DFT results

hydroxylated (101) surface of α-cristobalite SiO₂, 4.9 OH nm⁻², all single silanols, reaction O-Cu(hfac)* + H2 → O-CuH* + Hhfac (co-reactant's ligand exchange; following O-H* + Cu(hfac)2 → O-Cu(hfac)* + Hhfac; the grafted Cu is bonded to one O of the surface), 1.63 nm² surface cell by transition-state theory on ωB97M-V//r²SCAN+rVV10 (remark: r2SCAN+rVV10 missed its lab check on barriers; the products lie above the transition state) => log10 k_ads→TS (k in s⁻¹) at 300 °C -0.1, log10 k_ads→TS (k in s⁻¹) at 400 °C 1.5
otherwise H-passivated 4H-SiC (11-20) surface, reaction F* + H* → HF(g) (recombinative desorption) at two bonded surface atoms (Si-F and C-H), 1.07 nm² supercell by transition-state theory on HSE06-D3(BJ)//r²SCAN+rVV10 (remark: r2SCAN+rVV10 missed its lab check on barriers; the products lie above the transition state) => log₁₀(k/s⁻¹) for barrier crossing at 1100 °C -0.1, log₁₀(k/s⁻¹) for barrier crossing at 1350 °C 2.1, log₁₀(k/s⁻¹) for barrier crossing at 1600 °C 3.7
clean Ge(111) 2×2 surface with Ge adatoms, reaction AsH2C(CH3)3(g) → AsHC(CH3)3* + H* (dissociative adsorption; AsHC(CH3)3 goes to the Ge rest atom and H to the Ge adatom) at an adatom and the nearest rest atom (bare Ge and bare Ge), 1.66 nm² surface cell by transition-state theory on HSE06-D3(BJ)//r²SCAN+rVV10 (remark: r2SCAN+rVV10 missed its lab check on barriers) => log10 k_ads→TS (k in s⁻¹) at 300 °C 11.1, log10 k_ads→TS (k in s⁻¹) at 400 °C 11.3, log10 k_ads→TS (k in s⁻¹) at 500 °C 11.4
NH₂/NH-terminated β-Si₃N₄(0001) (6.0 and 6.0 nm⁻², respectively), reaction N-GaEt2* + N2H4 → N-GaEt(NHNH2)* + C2H6 (co-reactant's ligand exchange; following N-H* + GaEt3 → N-GaEt2* + C2H6; the grafted Ga is bonded to one N and one NH2 of the surface), 1.50 nm² supercell by transition-state theory on r²SCAN+rVV10 (remark: this method missed its lab check on barriers) => log10 surface reaction rate constant (s⁻¹, from the adsorbed state, 100 °C) -8.1, log10 surface reaction rate constant (s⁻¹, from the adsorbed state, 200 °C) -3.6, log10 surface reaction rate constant (s⁻¹, from the adsorbed state, 300 °C) -0.6, log10 surface reaction rate constant (s⁻¹, from the adsorbed state, 400 °C) 1.5
(110) surface of ZnF₂ with one extra ZnF₂ unit, ligand transfer F* + SiHCl(CH3)2 → Cl* + SiHF(CH3)2, which hands Cl to the added Zn atom (originally bonded to 5 F), 1.65 nm² surface cell by transition-state theory on ωB97M-V//r²SCAN+rVV10 (remark: r2SCAN+rVV10 missed its lab check on barriers; the products lie above the transition state) => log10 k_ads→TS (s⁻¹) at 150 °C, adsorbed state as reactant 7.0, log10 k_ads→TS (s⁻¹) at 250 °C, adsorbed state as reactant 8.1, log10 k_ads→TS (s⁻¹) at 350 °C, adsorbed state as reactant 8.9
NH₂- and H-covered GaN(10-10), each outermost Ga bearing one NH₂ and each outermost N one H, reaction N-H* + Ga(NMe2)3 → N-Ga(NMe2)2* + HNMe2 (first ligand exchange), 0.99 nm² surface cell by transition-state theory on r²SCAN+rVV10 (remark: this method missed its lab check on barriers; the products lie above the transition state) => log10 k_ads→TS (k in s⁻¹) at 100 °C 4.1, log10 k_ads→TS (k in s⁻¹) at 200 °C 6.0, log10 k_ads→TS (k in s⁻¹) at 300 °C 7.2, log10 k_ads→TS (k in s⁻¹) at 400 °C 8.1
monoclinic HfO₂(-111) bearing 2.3 terminal OH and 2.3 bridging OH per nm² (hydroxylated), reaction O-H* + O-ZrCl3* → (O)2ZrCl2* + HCl (later ligand exchange; following O-H* + ZrCl4 → O-ZrCl3* + HCl; the grafted Zr is bonded to two O and one OH of the surface), 1.31 nm² supercell by transition-state theory on rev-vdW-DF2//r²SCAN+rVV10 (remark: r2SCAN+rVV10 missed its lab check on barriers; a lower path may exist; the products lie above the transition state) => log₁₀(k/s⁻¹) for barrier crossing at 100 °C -5.2, log₁₀(k/s⁻¹) for barrier crossing at 200 °C -1.3, log₁₀(k/s⁻¹) for barrier crossing at 300 °C 1.3, log₁₀(k/s⁻¹) for barrier crossing at 400 °C 3.1
fluorinated w-ZnO(10-10) (11.9 F/nm²), ligand transfer F* + Ga(NMe2)3 → NMe2* + GaF(NMe2)2, which hands NMe2 to a top Zn atom (originally bonded to 4 F and 1 O), 1.34 nm² surface cell by transition-state theory on HSE06-D3(BJ)//r²SCAN+rVV10 (remark: r2SCAN+rVV10 missed its lab check on barriers; a higher saddle may lie on the way; its electronic state is in doubt; the path was followed in a higher electronic state; the surface is metastable, as it has a lower form) => log10 k_ads→TS (s⁻¹) at 150 °C, adsorbed state as reactant -7.2, log10 k_ads→TS (s⁻¹) at 250 °C, adsorbed state as reactant -3.3, log10 k_ads→TS (s⁻¹) at 350 °C, adsorbed state as reactant -0.6
otherwise clean Ge(001)-(2×1) surface, reaction F* + H* → HF(g) (recombinative desorption) at the two atoms of one dimer (Ge-F and Sn-H), 2.56 nm² surface cell by transition-state theory on r²SCAN+rVV10 (remark: this method missed its lab check on barriers) => log10 of the rate constant in s⁻¹ at 300 °C -0.8, log10 of the rate constant in s⁻¹ at 400 °C 1.3, log10 of the rate constant in s⁻¹ at 500 °C 2.8
W(110) with 0.9 F per nm² on its terrace, etch step *WF5 + *F → WF6(g) (the W is an adatom, and takes F from the terrace), 1.13 nm² cell by transition-state theory on RPBE//r²SCAN+rVV10 (remark: not checked against measurements; a higher saddle may lie on the way; its electronic state is in doubt; the initial surface has a lower form; the path was followed in a higher electronic state; the products lie above the transition state; the saddle may be that of another motion; this method's largest rise lies between other states) => log10 of the rate constant for crossing the barrier (in s⁻¹) at 25 °C -13.9, log10 of the rate constant for crossing the barrier (in s⁻¹) at 250 °C -2.4, log10 of the rate constant for crossing the barrier (in s⁻¹) at 600 °C 3.8
clean (0001) surface of Co, reaction TiCl3* → TiCl2* + Cl* (further dissociation; following TiCl4 → TiCl3* + Cl*; the grafted Ti is bonded to seven Co of the surface), 0.84 nm² surface cell by transition-state theory on RPBE//r²SCAN+rVV10 (remark: not checked against measurements) => log10 of the rate constant in s⁻¹ at 100 °C 5.3, log10 of the rate constant in s⁻¹ at 200 °C 6.9, log10 of the rate constant in s⁻¹ at 300 °C 7.9, log10 of the rate constant in s⁻¹ at 400 °C 8.6
hydroxylated β-Ga2O3(010), with 5.8 terminal OH and 5.8 bridging OH per nm², reaction OH* + MeOH → OMe* + H2O (surface group's replacement), 1.37 nm² cell by transition-state theory on r²SCAN+rVV10 (remark: not checked against measurements; the barrier may be largely the molecule's release from another site; the products lie above the transition state) => log10 k_ads→TS (k in s⁻¹) at 400 °C 8.1